{"formula": "CuAl3", "sg": "Pm-3m, no. 221", "xc": "WC", "mean density of states in a window of roughly ±0.2 eV centred on EF [states/eV per atom]": 0.349}
{"formula": "InGaGe", "sg": "P63/mmc", "case": "on the lattice of InAlGe", "xc": "r²SCAN+D3(BJ)", "remark": "doubtful: it relaxed to a cell whose proportions differ from the given one's by over 8%", "mean density of states in a window of roughly ±0.2 eV centred on EF [states/eV per atom]": 0.327}
{"formula": "LiLaGeP2", "sg": "Pmmm", "case": "on the lattice of LiLaSnP2", "xc": "GGA-PBEsol", "mean density of states in a window of roughly ±0.2 eV centred on EF [states/eV per atom]": 0.306}
{"formula": "ThSb", "sg": "Pm-3m", "xc": "GGA-PBEsol", "mean density of states in a window of roughly ±0.2 eV centred on EF [states/eV per atom]": 0.986, "average Fermi velocity [10⁵ m/s]": 4.073}
{"formula": "CdAs", "sg": "Fm-3m, no. 225", "xc": "BLYP", "mean density of states in a window of roughly ±0.2 eV centred on EF [states/eV per atom]": 0.609, "average Fermi velocity [10⁵ m/s]": 8.496}
{"formula": "Ag3In3AuSb", "sg": "Pmm2", "xc": "r²SCAN", "remark": "doubtful: the k-mesh, or the interpolation on it, may be too coarse", "mean density of states in a window of roughly ±0.2 eV centred on EF [states/eV per atom]": 0.306}
{"formula": "TaTiO4", "sg": "Cmmm, no. 65", "xc": "GGA-PBE", "mean density of states in a window of roughly ±0.2 eV centred on EF [states/eV per atom]": 0.520, "spin polarisation in the vicinity of the Fermi level [%]": 58.95, "largest on-site spin moment [Bohr magnetons]": 0.509}
{"formula": "NiAs-type AuSn", "case": "pressurized to 4 GPa", "xc": "revTPSS", "mean density of states in a window of roughly ±0.2 eV centred on EF [states/eV per atom]": 0.316, "average Fermi velocity [10⁵ m/s]": 11.27}
{"formula": "Ta3W3N4", "sg": "P4mm", "case": "+2.25% uniaxial strain along [001], other dimensions held", "xc": "r²SCAN", "mean density of states in a window of roughly ±0.2 eV centred on EF [states/eV per atom]": 0.252, "strain-induced change in total energy [meV/atom]": 8.662, "uniaxial stress (+ tensile, − compressive) [GPa]": 10.42}
{"formula": "ordered W0.125Mo0.875", "sg": "P2/m, no. 10", "case": "biaxially strained by -1.2% in the (100) plane", "xc": "LDA", "mean density of states in a window of roughly ±0.2 eV centred on EF [states/eV per atom]": 0.637, "average of the two in-plane principal stresses (tension taken as positive) [GPa]": -5.255}
{"formula": "B1 ZrC", "xc": "GGA-PBEsol", "mean density of states in a window of roughly ±0.2 eV centred on EF [states/eV per atom]": 0.154, "average Fermi velocity [10⁵ m/s]": 5.583, "Drude ħω_p (rms average over x, y and z) [eV]": 3.207, "product of resistivity and electron mean free path, averaged over directions [10⁻¹⁶ Ω m²]": 30.59}
{"formula": "MnCo2Pd5", "sg": "Pm", "xc": "PW91", "mean density of states in a window of roughly ±0.2 eV centred on EF [states/eV per atom]": 0.965, "spin polarisation in the vicinity of the Fermi level [%]": -55.51, "largest on-site spin moment [Bohr magnetons]": 3.555}
{"formula": "γ′-Fe3PdN", "case": "biaxially strained by +2.4% in the (001) plane", "xc": "LDA", "mean density of states in a window of roughly ±0.2 eV centred on EF [states/eV per atom]": 1.001, "spin polarisation in the vicinity of the Fermi level [%]": -58.09, "largest on-site spin moment [Bohr magnetons]": 2.516}
{"formula": "Pt3Cu", "sg": "Pmmm, no. 47", "xc": "GGA-PBEsol", "mean density of states in a window of roughly ±0.2 eV centred on EF [states/eV per atom]": 1.345, "average Fermi velocity [10⁵ m/s]": 2.719}
{"formula": "LaB6", "sg": "Pm-3m, no. 221", "xc": "r²SCAN", "mean density of states in a window of roughly ±0.2 eV centred on EF [states/eV per atom]": 0.125, "Hill-averaged shear modulus GH [GPa]": 140.6, "polycrystalline Young's modulus (Hill) [GPa]": 334.7, "C11 [GPa]": 493.3, "C12 [GPa]": 23.47, "C44 [GPa]": 98.36, "expt.": "Young's modulus 400 GPa, C11 474 GPa (single crystal, 200 K, ultrasonic), C12 18.2 GPa (single crystal, 300 K, sound velocity), C44 90.1 GPa (single crystal, 300 K, sound velocity)"}
{"formula": "ZrNbSi2", "sg": "Pmmm", "xc": "vdW-DF-cx", "remark": "doubtful: the k-mesh, or the interpolation on it, may be too coarse", "mean density of states in a window of roughly ±0.2 eV centred on EF [states/eV per atom]": 0.565}
{"formula": "Ag3Cu3AlSn", "sg": "Pm, no. 6", "case": "biaxially strained by +3.6% in the (001) plane", "xc": "GGA-PBE", "mean density of states in a window of roughly ±0.2 eV centred on EF [states/eV per atom]": 0.300}
{"formula": "Hf3BC2", "sg": "I4/mmm", "case": "at 8 GPa", "xc": "rev-vdW-DF2", "mean density of states in a window of roughly ±0.2 eV centred on EF [states/eV per atom]": 0.264}
{"formula": "Sc2Tl", "sg": "P6_3/mmc, no. 194", "xc": "PW91", "mean density of states in a window of roughly ±0.2 eV centred on EF [states/eV per atom]": 1.465}
{"formula": "PtPd3Ge2Si2", "sg": "Pm, no. 6", "case": "pressurized to 6 GPa", "xc": "GGA-PBEsol", "mean density of states in a window of roughly ±0.2 eV centred on EF [states/eV per atom]": 0.232}
{"formula": "PtIrSi", "sg": "F-43m, no. 216", "case": "with the lattice vectors of PtNiSi", "xc": "GGA-PBEsol", "mean density of states in a window of roughly ±0.2 eV centred on EF [states/eV per atom]": 0.688, "average Fermi velocity [10⁵ m/s]": 3.848}
{"formula": "SrHg2As2", "sg": "I4/mmm, no. 139", "case": "with the lattice vectors of BaHg2As2", "xc": "GGA-PBEsol", "mean density of states in a window of roughly ±0.2 eV centred on EF [states/eV per atom]": 0.481}
{"formula": "AgAl", "sg": "Cmmm, no. 65", "xc": "GGA-PBEsol", "mean density of states in a window of roughly ±0.2 eV centred on EF [states/eV per atom]": 0.269, "average Fermi velocity [10⁵ m/s]": 10.51}
{"formula": "CaCu5-type LaNi5", "xc": "vdW-DF-C09", "mean density of states in a window of roughly ±0.2 eV centred on EF [states/eV per atom]": 1.188}
{"formula": "ordered W0.2Mo0.8", "sg": "Fmmm, no. 69", "case": "biaxially strained by +2% in the (001) plane", "xc": "LDA", "mean density of states in a window of roughly ±0.2 eV centred on EF [states/eV per atom]": 0.625}
{"formula": "Zn2HfZrO6", "sg": "P4/mmm", "xc": "GGA-PBE", "remark": "doubtful", "mean density of states in a window of roughly ±0.2 eV centred on EF [states/eV per atom]": 0.229}
{"formula": "Fe6PtNi", "sg": "P4/mmm, no. 123", "case": "biaxially strained by +2% in the (001) plane", "xc": "GGA-PBEsol", "mean density of states in a window of roughly ±0.2 eV centred on EF [states/eV per atom]": 0.990, "spin polarisation in the vicinity of the Fermi level [%]": -62.11, "largest on-site spin moment [Bohr magnetons]": 2.704}
{"formula": "NbMoN2", "sg": "P-3m1", "case": "+1% biaxial strain in the (10-10) plane", "xc": "GGA-PBE", "mean density of states in a window of roughly ±0.2 eV centred on EF [states/eV per atom]": 0.392, "average Fermi velocity [10⁵ m/s]": 6.000}
{"formula": "Bi2TiAlO6", "sg": "P4/mmm, no. 123", "xc": "GGA-PBEsol", "mean density of states in a window of roughly ±0.2 eV centred on EF [states/eV per atom]": 0.280}
{"formula": "Fe2PCl", "case": "free-standing 2D crystal, with the lattice vectors of Fe2AsCl", "xc": "GGA-PBEsol", "mean density of states in a window of roughly ±0.2 eV centred on EF [states/eV per atom]": 0.748, "spin polarisation in the vicinity of the Fermi level [%]": -10.11, "largest on-site spin moment [Bohr magnetons]": 2.047}
{"formula": "TaMoSe4", "sg": "P-6m2, no. 187", "case": "uniaxial [11-20] strain of +1.6%, laterally clamped", "xc": "GGA-PBEsol", "mean density of states in a window of roughly ±0.2 eV centred on EF [states/eV per atom]": 0.425}
{"formula": "NaLaMn2O6", "sg": "P4/mmm", "case": "spins ferromagnetic", "xc": "GGA-PBE", "remark": "doubtful", "mean density of states in a window of roughly ±0.2 eV centred on EF [states/eV per atom]": 0.119, "spin polarisation in the vicinity of the Fermi level [%]": 99.90}